Calculated properties

A Mo atom (bonded to 2 O and 2 Cl, and to O of the surface) of intact adsorbed MoO2Cl2 on clean (10-10) surface of wurtzite ZnO (coverage 0.75 × 10¹⁴ cm⁻²) was studied in r2SCAN on r2SCAN+rVV10 geometries (remark: partly dissociated, with a bond stretched by over 18%; at best metastable, as a reacted form is lower), where its Bader charge of Mo (ground state) equals 2.55 e.

A substitutional Mg impurity at the In site adjacent to a substitutional Mo impurity at the In site in bixbyite In2O3 (Ia-3, #206) (charge +2, on the In site with 6 O at 2.18 Å and the In site with 6 O at 2.13 to 2.23 Å, atom: Mo with 6 O at 1.82 to 2.16 Å, part of the defect) was studied in r2SCAN, where its Bader charge of Mo (ground state) equals 2.78 e.

Within r2SCAN, a single additional Mo atom in AlTiN2 (I4_1/amd, #141) (ordered alloy, substituting for one Al, which it kicked out) is found to have a Bader charge of Mo of 1.27 e, a magnetic moment of Mo of 0 μB, a relaxation volume of 23.7 Å³, a shortest Mo-N distance of 2.11 Å and a shortest Mo-Ti distance of 2.54 Å.

Mo dopant at an Hf lattice site, cation-plane coherent TB on (111), in HfN (Fm-3m, #225) was studied in r2SCAN, where its Bader charge of Mo (on the site nearest the fault plane) equals 0.95 e, its distance from Mo to its nearest atom (on the site nearest the fault plane) equals 2.30 Å, its Bader charge of Mo (far from the fault) equals 1.00 e, its distance from Mo to its nearest atom (far from the fault) equals 2.31 Å and its relaxation volume (far from the fault) equals -2.2 Å³.